Simulation summary

| crystal | symmetry | case | method | remark | result |
|---|---|---|---|---|---|
| Si4O5N2 on (001)-oriented Si | - | Si atom (bonded to 4 O at 1.62 to 1.63 Å; 1.8 Å from the defect's centre; 4.2 Å into the amorphous Si4O5N2 from the interface) at an N vacancy (charge 0; spin moment 1 μB; 3.0 Å into the amorphous Si4O5N2 from the interface) in a stack | PBEsol ΔSCF on HSE06 geometries | atoms' shifts narrowly missed their lab check; one small model of the interface; atoms move off their sites; the frozen core made Si's shifts 12% too large in test molecules; includes this model's interface dipole | initial-state part of the Si 2p shift (relative to the mean line inside the Si without the defect) 1.22 eV; final-state (screening) part of the Si 2p shift (relative to the mean line inside the Si without the defect) 2.07 eV |
| SiO2 on (1-100) 4H-SiC | - | Si atom (bonded to 2 O at 1.66 to 1.73 Å and 1 C at 1.99 Å; 2.7 Å from the defect's centre; 1.4 Å into the amorphous SiO2 from the interface) at interstitial C (charge -1; spin moment 1 μB; 0.9 Å into the 4H-SiC from the interface) in a stack | PBEsol ΔSCF on HSE06 geometries | atoms' shifts narrowly missed their lab check; one small model of the interface; includes a wider rearrangement of the stack; atoms move off their sites; the frozen core made Si's shifts 12% too large in test molecules; includes this model's interface dipole | initial-state part of the Si 2p shift (relative to the mean line inside the 4H-SiC without the defect) -1.28 eV; final-state (screening) part of the Si 2p shift (relative to the mean line inside the 4H-SiC without the defect) 0.11 eV |
| Si3N4/GaN (polar faces) | - | Si atom (bonded to 3 N at 1.73 to 1.80 Å; 1.7 Å from the defect's centre; 4.5 Å into the amorphous Si3N4 from the interface at the Ga face (0001) of GaN) at an N vacancy (charge 0; spin moment 1 μB; 3.4 Å into the amorphous Si3N4 from the interface at the Ga face (0001) of GaN) in a stack | PBEsol ΔSCF on HSE06 geometries | atoms' shifts narrowly missed their lab check; one small model of the interface; the frozen core made Si's shifts 12% too large in test molecules | initial-state part of the Si 2p shift (relative to the mean line inside the amorphous Si3N4 without the defect) -0.10 eV; final-state (screening) part of the Si 2p shift (relative to the mean line inside the amorphous Si3N4 without the defect) -0.67 eV |
| Si-I | - | Ni–S complex (Ni_{i}–S_{Si}), charge +2, atom: Si with 3 Si at 2.35 to 2.36 Å and 1 S at 2.36 Å, 2.4 Å from the defect | r²SCAN ΔSCF | such values missed their lab check; one k-point can split like atoms by about 0.3 eV; the frozen core may make Si's shifts 10 to 20% too large | initial-state part of the Si 2p shift (relative to the perfect crystal) 1.50 eV |
| 4H-SiC | P63mc | Si–Mg complex (Si_{C}–Mg_{Si}), 4H polytype, charge 0, on the Si site with 4 C at 1.88 to 1.89 Å and the C site with 4 Si at 1.89 Å, atom: Si with 3 Si at 2.20 Å and 1 Mg at 2.44 Å, part of the defect | r²SCAN ΔSCF | such values missed their lab check; the frozen core may make Si's shifts 10 to 20% too large | initial-state part of the Si 2p shift (relative to the mean over Si's sites in the perfect crystal) -1.00 eV |